Compound  Symmetry  Method  Magnetic moment [μB/atom]
Tl2TcBr2Cl4  I4/mmm  r2SCAN+rVV10  0.00
TaNb14Fe  P4/mmm  r2SCAN  0.06
La2NiPaS5  Cmc21  r2SCAN  0.00
Ti3Ir2CuGa2Al  Amm2  r2SCAN  0.00
CePdCuGe2  I-4m2  r2SCAN  0.00
Pd2MnAl  P4/mmm  r2SCAN  0.00
Sc6Co2As  Immm  r2SCAN  0.00
NiAg3Au12  P4/mmm  r2SCAN  0.00
AgPaVS4  Imma  r2SCAN  0.00
Li4InTcO6  C2  r2SCAN  0.17
La3Sn  Pm-3m  r2SCAN  0.20
MgCu4Sn-type GdMgNi4  -  r2SCAN  1.06
Co5Ni  C2/m  r2SCAN  1.66
MnZrO3  R-3  r2SCAN+U  0.00
Sc5Ge2Te2  Cmce  r2SCAN  0.23
Y4IrTeSe2  P2/m  r2SCAN+rVV10  0.00
Ac4Ni3FeO12  P-1  r2SCAN+U  0.40
WNi2Pt6  C2/m  r2SCAN  0.00
Cu6NbO8  F222  r2SCAN+U  0.07
MnRhZn6  P-6m2  r2SCAN  0.45
Rb2CrCl2F4  I4/mmm  r2SCAN+U  0.00
C14H26Cu2N4O10  P-1  r2SCAN+rVV10  0.02
Li2PuO4  Pnma  r2SCAN+U  0.29
TiFe4Sn  F-43m  r2SCAN  1.35